DFT results

amorphous InGaZnO4 (cooled at 3 K/ps), O atom (bonded to 1 In, 1 Ga and 1 Zn; to 2 In and 1 Ga without the defect; 3.49 Å from the defect) at interstitial H (charge +1; as a hydroxyl; nearest metals Zn at 2.5 Å, In at 2.6 Å, Ga at 2.9 Å, Zn at 2.9 Å and Zn at 3.1 Å) by HSE06 on r2SCAN geometries (remark: such values missed their lab check; a learned potential made the glass; includes a lasting rearrangement of the glass) => ¹⁷O C_Q -4.73 MHz